OH⁻-mediated cleavage of the P-O bond of PH(O)(OCH2CH3)-OCH2CH3 in water, 3 further explicit waters, etchant at 1 mol/L, associative path | PBE0-D3(BJ)/SMD//B3LYP-D4 (remark: this method missed its lab check; the change with temperature is unreliable) | log10 of the Eyring rate constant per bond (s⁻¹) at 80 °C and 1 M etchant: 0.8
the aqueous cleavage of the B-O bond of B(OH)2-OPO(OH)2 (a cluster model of borophosphosilicate glass) by F⁻, 3 further explicit waters, etchant at 1 mol/L, associative path | DLPNO-CCSD(T)/CBS//B3LYP-D4 plus ωB97M-V/SMD solvation (remark: this method missed its lab check; the change with temperature is unreliable) | log10 of the Eyring rate constant per bond (s⁻¹) at 80 °C and 1 M etchant: 8.1
aqueous cleavage of the Si-Si bond of Si(OH)3-SiH2CH3 (a cluster model of carbon-doped silicon) by OH⁻, 3 further explicit waters, etchant at 1 mol/L, associative path | PBE0-D3(BJ)/SMD//B3LYP-D4 (remark: this method missed its lab check; the change with temperature is unreliable; B3LYP-D4 and ωB97M-V disagree, so the saddle may be misplaced) | log10 of the Eyring rate constant per bond (s⁻¹) at 80 °C and 1 M etchant: 4.4
the aqueous oxidation of the Si-Si bond of Si(SiH3)(OH)2-SiH3 (a cluster model of silicon) by HO2⁻, 3 further explicit waters, etchant at 1 mol/L, multistep oxidation | LC-ωPBE-D3(BJ)/SMD//B3LYP-D4 (remark: this method missed its lab check; the change with temperature is unreliable) | log10 of the Eyring rate constant per bond (s⁻¹) at 80 °C and 1 M etchant: 5.9
aqueous cleavage of the Si-O bond of SiF3-OSO2OH (a cluster model of SiO2 in sulfuric acid) by HF with H3O⁺, 3 further explicit waters, etchant at 1 mol/L, its parts already together, associative path | ωB97M-V/C-PCM//B3LYP-D4 (remark: this method missed its lab check; the change with temperature is unreliable) | log10 of the Eyring rate constant per bond (s⁻¹) at 80 °C and 1 M preassociated etchant: 3.8
attack of NH3(aq) that breaks the Si–N bond of Si(OH)3-NHSiH3 (a cluster representing silicon nitride), 3 further explicit waters, etchant at 1 mol/L, associative path | r2SCAN-D4/SMD//B3LYP-D4 (remark: this method missed its lab check; the change with temperature is unreliable; ωB97M-V's Si-N barriers are far below those from measured etch rates) | log10 of the Eyring rate constant per bond (s⁻¹) at 80 °C and 1 M etchant: -1.0
wet-etch step in which aqueous HF2⁻ breaks the Ga-As bond of the GaAs cluster model Ga(OH)2(H2O)-AsH2, 3 further explicit waters, etchant at 1 mol/L, a path on which the metal first binds the new group | r2SCAN-D4/SMD//B3LYP-D4 (remark: this method missed its lab check; the change with temperature is unreliable; the metal has fewer neighbors than in many solids, so may react far more easily than its film; the metal may hold too few waters; ωB97M-V's barriers on metals are below measured ones) | log10 of the Eyring rate constant per bond (s⁻¹) at 80 °C and 1 M etchant: 1.0
the aqueous cleavage of the Si-N bond of Si(NH2)F2-NH2 (a cluster model of silicon nitride) by HF, 3 further explicit waters, etchant at 1 mol/L, associative path | ωB97M-V/C-PCM//B3LYP-D4 (remark: this method missed its lab check; the change with temperature is unreliable; ωB97M-V's Si-N barriers are far below those from measured etch rates) | log10 of the Eyring rate constant per bond (s⁻¹) at 80 °C and 1 M etchant: 5.6
H2SO4-aided aqueous reaction of water with the SiO2 model cluster SiF3-OSiH3 that breaks the Si–O bond, 3 further explicit waters, etchant at 1 mol/L, its parts already together, associative path | ωB97M-V/C-PCM//B3LYP-D4 (remark: this method missed its lab check; the change with temperature is unreliable) | log10 of the Eyring rate constant per bond (s⁻¹) at 80 °C and 1 M preassociated etchant: 3.1 | log10 of the Eyring rate constant per bond (s⁻¹) at 160 °C and 1 M preassociated etchant: 3.1
aqueous In(OH)2(H2O)-SbH2 + H3PO4 reaction (In–Sb cleavage, InSb cluster model), 3 further explicit waters, etchant at 1 mol/L, a path on which the metal first binds the new group | ωB97M-V/C-PCM//B3LYP-D4 (remark: this method missed its lab check; the change with temperature is unreliable; the metal has fewer neighbors than in many solids, so may react far more easily than its film; the metal may hold too few waters; ωB97M-V's barriers on metals are below measured ones) | log10 of the Eyring rate constant per bond (s⁻¹) at 80 °C and 1 M etchant: -7.8 | log10 of the Eyring rate constant per bond (s⁻¹) at 160 °C and 1 M etchant: -3.9
the aqueous cleavage of the Si-H bond of Si(OSiH3)(SiH3)(OH)-H (a cluster model of silicon with oxygen) by water, 3 further explicit waters, in pure water, associative path | PBE0-D3(BJ)/SMD//B3LYP-D4 (remark: this method missed its lab check; the change with temperature is unreliable) | lg(k/s⁻¹) per bond from Eyring theory in pure H2O at 80 °C: -0.5 | lg(k/s⁻¹) per bond from Eyring theory in pure H2O at 160 °C: 0.3
aqueous oxidation of the Si-Ge bond of SiH-Ge at a corner of a ten-atom cage cut from silicon and capped with H, as on a (111) face, with Si elsewhere (a cluster model of SiGe) by HO2⁻, 3 further explicit waters, etchant at 1 mol/L, multistep oxidation | PBE0-D3(BJ)/SMD//B3LYP-D4 (remark: this method missed its lab check; the change with temperature is unreliable; ωB97M-V's barriers for Ge and SiGe are far above those from measured etch rates) | log10 of the Eyring rate constant per bond (s⁻¹) at 80 °C and 1 M etchant: 3.4
oxidation by aqueous peracetic acid (PAA) of the Si-H bond in silicon modeled as a SiH2(SiH3)-H cluster, 3 further explicit waters, etchant at 1 mol/L, multistep oxidation | DLPNO-CCSD(T)/CBS//B3LYP-D4 plus ωB97M-V/SMD solvation (remark: this method missed its lab check; the change with temperature is unreliable) | log10 of the Eyring rate constant per bond (s⁻¹) at 80 °C and 1 M etchant: -9.9
wet-etch step in which aqueous OH⁻ breaks the Ge-O bond of the GeO2 cluster model GeCl3-OGeH3, 3 further explicit waters, etchant at 1 mol/L, associative path | r2SCAN-D4/SMD//B3LYP-D4 (remark: this method missed its lab check; the change with temperature is unreliable) | log10 of the Eyring rate constant per bond (s⁻¹) at 80 °C and 1 M etchant: 4.6
Si-H bond cleavage in SiH(GeH3)2-H (SiGe cluster model) by aqueous OH⁻, 3 further explicit waters, etchant at 1 mol/L, associative path | r2SCAN-D4/SMD//B3LYP-D4 (remark: this method missed its lab check; the change with temperature is unreliable) | log10 of the Eyring rate constant per bond (s⁻¹) at 80 °C and 1 M etchant: 1.3
aqueous MoO2(OH)-OMoO2OH + H3PO4 reaction (Mo–O cleavage, MoO3 cluster model), 3 further explicit waters, etchant at 1 mol/L, a path on which the metal first binds the new group | r2SCAN-D4/SMD//B3LYP-D4 (remark: this method missed its lab check; the change with temperature is unreliable; the metal has fewer neighbors than in many solids, so may react far more easily than its film; the metal may hold too few waters; ωB97M-V's barriers on metals are below measured ones; forms with a further bridge, which can be much lower, were left out) | log10 of the Eyring rate constant per bond (s⁻¹) at 80 °C and 1 M etchant: 9.2 | log10 of the Eyring rate constant per bond (s⁻¹) at 160 °C and 1 M etchant: 8.3
aqueous cleavage of the Ge-Si bond of Ge(OSiH3)(SiH3)2-SiH3 (a cluster model of SiGe under its native oxide) by HF, 3 further explicit waters, etchant at 1 mol/L, direct path with no adduct | PBE0-D3(BJ)/SMD//B3LYP-D4 (remark: this method missed its lab check; the change with temperature is unreliable; ωB97M-V's barriers for Ge and SiGe are far above those from measured etch rates) | log10 of the Eyring rate constant per bond (s⁻¹) at 80 °C and 1 M etchant: -11.4
aqueous cleavage of the Ti-N bond of Ti(OOH)(OH)2-NHTi(OH)3 (a cluster model of titanium nitride in peroxide) by HF with H3O⁺, 3 further explicit waters, etchant at 1 mol/L, its parts already together, a path on which the metal first binds the new group | ωB97M-V/C-PCM//B3LYP-D4 (remark: this method missed its lab check; the change with temperature is unreliable; rough, as its top isn't a saddle; the metal has fewer neighbors than in many solids, so may react far more easily than its film; the metal may hold too few waters; ωB97M-V's barriers on metals are below measured ones; forms with a further bridge, which can be much lower, were left out) | log10 of the Eyring rate constant per bond (s⁻¹) at 80 °C and 1 M preassociated etchant: 10.3
H3O⁺-mediated Si–N hydrolysis in the SiN_x cluster model Si(NH2)2(OH)-NHSiH3 in aqueous acid, no further explicit waters, etchant at 1 mol/L, associative path | LC-ωPBE-D3(BJ)/SMD//B3LYP-D4 (remark: this method missed its lab check; the change with temperature is unreliable; probably overstates the barrier, as another protonated group would leave first; with so few waters the separated reactants lie too high, so the etchant seems too reactive; ωB97M-V's Si-N barriers are far below those from measured etch rates) | log10 of the Eyring rate constant per bond (s⁻¹) at 80 °C and 1 M etchant: -5.3 | log10 of the Eyring rate constant per bond (s⁻¹) at 160 °C and 1 M etchant: -2.0
HF2⁻ attack in water that opens the SiF2O(SiH2O) ring (a cluster mimicking strained SiO2) at the Si–O bond of SiF2-O, 3 further explicit waters, etchant at 1 mol/L, associative path | ωB97M-V/C-PCM//B3LYP-D4 (remark: this method missed its lab check; the change with temperature is unreliable) | log10 of the Eyring rate constant per bond (s⁻¹) at 80 °C and 1 M etchant: 6.3
the aqueous cleavage of the B-O bond of [B(OH)2F-OSiH3]⁻ (a cluster model of borosilicate glass) by water (helped by H3PO4), 3 further explicit waters, etchant at 1 mol/L, dissociative path | r2SCAN-D4/SMD//B3LYP-D4 (remark: this method missed its lab check; the change with temperature is unreliable) | log10 of the Eyring rate constant per bond (s⁻¹) at 80 °C and 1 M etchant: 8.7 | log10 of the Eyring rate constant per bond (s⁻¹) at 160 °C and 1 M etchant: 7.8
OH⁻ attack in water that opens the Si(OH)2O(SiH2O) ring (a cluster mimicking strained SiO2) at the Si–O bond of Si(OH)2-O, 3 further explicit waters, etchant at 1 mol/L, associative path | DLPNO-CCSD(T)/CBS//B3LYP-D4 plus ωB97M-V/SMD solvation (remark: this method missed its lab check; the change with temperature is unreliable) | log10 of the Eyring rate constant per bond (s⁻¹) at 80 °C and 1 M etchant: 5.7
the aqueous cleavage of the Si-N bond of Si(CH3)(NH2)2-NHSiH3 (a cluster model of SiCN) by F⁻, 3 further explicit waters, etchant at 1 mol/L, associative path | PBE0-D3(BJ)/SMD//B3LYP-D4 (remark: this method missed its lab check; the change with temperature is unreliable; ωB97M-V's Si-N barriers are far below those from measured etch rates) | log10 of the Eyring rate constant per bond (s⁻¹) at 80 °C and 1 M etchant: -1.5
splitting by F⁻, with water as the solvent, of the Sn–N bond in the Sn(OH)3-NHSn(OH)3 cluster used to model the oxidised surface of a nitride of tin, 3 further explicit waters, etchant at 1 mol/L, a path on which the metal first binds the new group | PBE0-D3(BJ)/SMD//B3LYP-D4 (remark: this method missed its lab check; the change with temperature is unreliable; the metal has fewer neighbors than in many solids, so may react far more easily than its film; the metal may hold too few waters; ωB97M-V's barriers on metals are below measured ones; forms with a further bridge, which can be much lower, were left out) | log10 of the Eyring rate constant per bond (s⁻¹) at 80 °C and 1 M etchant: 3.0
oxidation of the Si-H bond in the SiGe cluster model SiH2(GeH3)-H by aqueous peracetic acid, 3 further explicit waters, etchant at 1 mol/L, multistep oxidation | ωB97M-V/C-PCM//B3LYP-D4 (remark: this method missed its lab check; the change with temperature is unreliable) | log10 of the Eyring rate constant per bond (s⁻¹) at 80 °C and 1 M etchant: -10.0
Si-N bond breaking by H2O in the water-solvated Si(NH2)3-N(CH3)2 cluster model of SiCN, 3 further explicit waters, in pure water, associative path | PBE0-D3(BJ)/SMD//B3LYP-D4 (remark: this method missed its lab check; the change with temperature is unreliable; ωB97M-V's Si-N barriers are far below those from measured etch rates) | lg(k/s⁻¹) per bond from Eyring theory in pure H2O at 80 °C: 3.4 | lg(k/s⁻¹) per bond from Eyring theory in pure H2O at 160 °C: 3.7
H3O⁺-assisted cleavage of the Si–O bond by HF in water for the Si(OSiH3)2(OH)-OSiH3 cluster model of SiO2, 3 further explicit waters, etchant at 1 mol/L, its parts already together, associative path | r2SCAN-D4/SMD//B3LYP-D4 (remark: this method missed its lab check; the change with temperature is unreliable) | log10 of the Eyring rate constant per bond (s⁻¹) at 80 °C and 1 M preassociated etchant: 1.2
OH⁻ attack with Si–N bond breaking at the Si(OH)2-NH site of a Si(OH)2NH(SiH2NH) ring cluster representing silicon nitride in aqueous medium, 3 further explicit waters, etchant at 1 mol/L, associative path | DLPNO-CCSD(T)/CBS//B3LYP-D4 plus ωB97M-V/SMD solvation (remark: this method missed its lab check; the change with temperature is unreliable; ωB97M-V's Si-N barriers are far below those from measured etch rates) | log10 of the Eyring rate constant per bond (s⁻¹) at 80 °C and 1 M etchant: 4.4
aqueous cleavage of the Si-O bond of Si(OH)-O at a corner of the prism Si6O9, on the edge between its two triangles, whose other corners bear H (a cluster model of SiO2) by HF2⁻, 3 further explicit waters, etchant at 1 mol/L, associative path | ωB97M-V/C-PCM//B3LYP-D4 (remark: this method missed its lab check; the change with temperature is unreliable) | log10 of the Eyring rate constant per bond (s⁻¹) at 80 °C and 1 M etchant: 2.1
the aqueous cleavage of the Ti-N bond of Ti(NH2)3-NHTi(NH2)3 (a cluster model of a nitrogen-rich nitride of Ti) by HF2⁻, 3 further explicit waters, etchant at 1 mol/L, a path on which the metal first binds the new group | r2SCAN-D4/SMD//B3LYP-D4 (remark: this method missed its lab check; the change with temperature is unreliable; the metal has fewer neighbors than in many solids, so may react far more easily than its film; the metal may hold too few waters; ωB97M-V's barriers on metals are below measured ones; forms with a further bridge, which can be much lower, were left out) | log10 of the Eyring rate constant per bond (s⁻¹) at 80 °C and 1 M etchant: 6.4
the aqueous cleavage of the Si-Si bond of Si(SiH3)(CH3)(OH)-SiH3 (a cluster model of silicon with carbon) by water, 3 further explicit waters, in pure water, direct path with no adduct | LC-ωPBE-D3(BJ)/SMD//B3LYP-D4 (remark: this method missed its lab check; the change with temperature is unreliable) | lg(k/s⁻¹) per bond from Eyring theory in pure H2O at 80 °C: -6.3 | lg(k/s⁻¹) per bond from Eyring theory in pure H2O at 160 °C: -4.3
wet-etch step in which aqueous OH⁻ breaks the Si-N bond of the SiCN cluster model Si(CH3)(OH)2-NHSiH3, 3 further explicit waters, etchant at 1 mol/L, associative path | ωB97M-V/C-PCM//B3LYP-D4 (remark: this method missed its lab check; the change with temperature is unreliable; ωB97M-V's Si-N barriers are far below those from measured etch rates) | log10 of the Eyring rate constant per bond (s⁻¹) at 80 °C and 1 M etchant: 1.0